Q: What does DFT-PBEsol give for InGa2AlO6 (R-3) (+1.5% biaxial strain in the (0001) plane, other dimensions held)?
A: The static dielectric constant is 14.6.

Q: What does DFT (r2SCAN) give for HfSiC2 (P63mc) (external pressure of 5 GPa)?
A: The volume is 12.8 Å³ per atom.